Simulation summary

Calculations on an F atom (bonded to Si; accepting 2 H bonds from O; one of 4 alike) of intact adsorbed SiF4 on hydroxylated α-Al2O3(0001) slab carrying 15.3 bridging OH groups per square nanometer of surface (adsorbate coverage of 0.73 per nm²) with PBEsol ΔSCF on r²SCAN+rVV10 geometries (remark: its lab check passed, but had no case like this; a bond of the surface opens) yield a core-level F 1s binding energy (from the vacuum level of the adsorbate-free surface, calibrated to one measured line) of 690.21 eV.

With RPBE ΔSCF on r²SCAN+rVV10 geometries, we obtain for an F atom (in C4HF5, which has no bond to the surface; bonded to C; F-C 1.34 Å) of reacted hexafluorobutadiene (split into C4HF5 (with H from the slab, with no bond to the surface) and HF (with H from the slab, with no bond to the surface)) on TiN(111), with a full layer of O in the places of the next N, and H on one O in three (coverage 1.08 per nm²) (remark: its lab check passed, but had no case like this; an idealized termination; other products may be lower; a charge-transfer final state, so the main line may lie higher) a core-level F 1s binding energy (from the Fermi level, calibrated to one measured line) of 687.26 eV.

With HSE06 ΔSCF on r²SCAN+rVV10 geometries, we obtain for an F atom (bonded to Si; F-Si 1.63 Å; one of 2 alike) of intact adsorbed SiF4 on InGaZnO4 (amorphous, 6.9 surface OH per nm²) (adsorbate coverage of 0.86 per nm²) (remark: its lab check passed, but had no case like this; one small patch, and a learned potential made the glass; the surface is metastable, as it has a lower form; a bond of the surface opens) a core-level F 1s binding energy (from the vacuum level of the adsorbate-free surface, calibrated to one measured line) of 690.52 eV.

Calculations on an F atom (bonded to W; accepting an H bond from O; one of 4 alike) of intact adsorbed WF6 on HfO2 (amorphous, 6.7 surface OH per nm²) (adsorbate coverage of 0.84 per nm²) with PBEsol ΔSCF on r²SCAN+rVV10 geometries (remark: its lab check passed, but had no case like this; one small patch, and a learned potential made the glass; partly dissociated, with a bond stretched by over 18%; a bond of the surface opens) yield a core-level F 1s binding energy (from the vacuum level of the adsorbate-free surface, calibrated to one measured line) of 689.62 eV.

Calculations on an F atom (bonded to C) of intact adsorbed CF on CoSi2(111) without adsorbates, its outer trilayer consisting of one Co plane between two Si planes (adsorbate coverage of 0.91 per nm²) with PBEsol ΔSCF on r²SCAN+rVV10 geometries (remark: its lab check passed, but had no case like this; at best metastable, as a reacted form is lower; a bond of the surface opens) yield a core-level F 1s binding energy (from the Fermi level, calibrated to one measured line) of 684.97 eV.

Calculations on an F atom (bonded to Hf, and to Ru of the surface; one of 2 alike) of intact adsorbed HfF4 on Ru(0001)-p(2×2)-O (θ = 1/4, hcp sites) (adsorbate coverage of 0.99 per nm²) with r²SCAN ΔSCF on r²SCAN+rVV10 geometries (remark: its lab check passed, but had no case like this) yield a core-level F 1s binding energy (from the Fermi level, calibrated to one measured line) of 684.03 eV.

Calculations on an F atom (bonded to C; one of 3 alike) of intact adsorbed CF3COOH on SiO2 (amorphous, dried, strained and exposed Si, free OH: 1.4/nm²) (adsorbate coverage of 0.69 per nm²) with HSE06 ΔSCF on r²SCAN+rVV10 geometries (remark: its lab check passed, but had no case like this; one small patch, and a learned potential made the glass; the surface is metastable, as it has a lower form; at best metastable, as a reacted form is lower) yield a core-level F 1s binding energy (from the vacuum level of the adsorbate-free surface, calibrated to one measured line) of 695.42 eV.

With PBEsol ΔSCF on r²SCAN+rVV10 geometries, we obtain for an F atom (bonded to Al of the surface) of reacted NF3 (split into N (on Al and Ni) and 3 × F (on Al)) on bare NiAl (110) substrate (adsorbate coverage of 1.08 per nm²) (remark: its lab check passed, but had no case like this; other products may be lower) a core-level F 1s binding energy (from the Fermi level, calibrated to one measured line) of 683.56 eV.

Calculations on an F atom (bonded to N; one of 3 alike) of intact adsorbed NF3 on clean C54-TiSi2(001) slab (adsorbate coverage of 0.64 per nm²) with PBEsol ΔSCF on r²SCAN+rVV10 geometries (remark: its lab check passed, but had no case like this; the thin slab distorts; the surface is metastable, as it has a lower form; at best metastable, as a reacted form is lower) yield a core-level F 1s binding energy (from the Fermi level, calibrated to one measured line) of 686.68 eV.

Calculations on an F atom (in C2HF3O2; bonded to C; one of 3 alike) of reacted CF3COOH (inserted into a surface Si-Si bond) on Si(100)-(2×1), with one Cl on each dimer atom (coverage 0.85 per nm²) with PBEsol ΔSCF on r²SCAN+rVV10 geometries (remark: other products may be lower) yield a core-level F 1s binding energy (from the vacuum level of the adsorbate-free surface, calibrated to one measured line) of 693.07 eV.

With r²SCAN ΔSCF on r²SCAN+rVV10 geometries, we obtain for an F atom (bonded to Mo; F-Mo 1.86 Å) of intact adsorbed MoF6 on Mo(110), with half a layer of O in threefold hollows (2×1) (coverage 0.89 per nm²) (remark: its lab check passed, but had no case like this; partly dissociated, with a bond stretched by over 18%; at best metastable, as a reacted form is lower; a bond of the surface opens) a core-level F 1s binding energy (from the Fermi level, calibrated to one measured line) of 683.40 eV.

Calculations on an F atom (bonded to Al and Ru of the surface; one of 2 alike) of reacted SF6 (split into F3S (on Ru), 2 × F (on Al and Ru) and F (on Al)) on bare RuAl (110) substrate (adsorbate coverage of 1.00 per nm²) with PBEsol ΔSCF on r²SCAN+rVV10 geometries (remark: its lab check passed, but had no case like this; other products may be lower) yield a core-level F 1s binding energy (from the Fermi level, calibrated to one measured line) of 684.02 eV.

Calculations on an F atom (in F5W; bonded to W; F-W 1.89 Å) of reacted WF6 (split into F5W (on Si) and F (on Si)) on bare NiSi(010), in the setting Pnma, whose b is the shortest axis (coverage 0.89 per nm²) with r²SCAN ΔSCF on r²SCAN+rVV10 geometries (remark: its lab check passed, but had no case like this; the thin slab distorts; the surface is metastable, as it has a lower form; other products may be lower) yield a core-level F 1s binding energy (from the Fermi level, calibrated to one measured line) of 685.16 eV.

Calculations on an F atom (bonded to Si) of intact adsorbed SiF4 on bare W(110) (coverage 0.88 per nm²) with RPBE ΔSCF on r²SCAN+rVV10 geometries (remark: its lab check passed, but had no case like this; partly dissociated, with a bond stretched by over 18%; at best metastable, as a reacted form is lower) yield a core-level F 1s binding energy (from the Fermi level, calibrated to one measured line) of 685.65 eV.

Calculations on an F atom (bonded to C; 2.2 Å above the adsorbate-free surface's top heavy atom; one of 3 alike) of intact adsorbed hexafluoroacetylacetone (enol) on β-Si3N4 (0001) with surface densities of 6.0 nm⁻² for NH2 and 6.0 nm⁻² for NH (adsorbate coverage of 0.67 per nm²) with r²SCAN ΔSCF on r²SCAN+rVV10 geometries (remark: its lab check passed, but had no case like this; at best metastable, as a reacted form is lower) yield a core-level F 1s binding energy (from the vacuum level of the adsorbate-free surface, calibrated to one measured line) of 691.26 eV.